When CdHgSSe (space group P3m1, No. 156) (-3% biaxial strain in the (0001) plane) is calculated with DFT-PBEsol, the ΔE vs. the undeformed cell is 14.12 meV atom⁻¹ and the mean in-plane stress σ∥ (positive = tensile) is -2.728 GPa.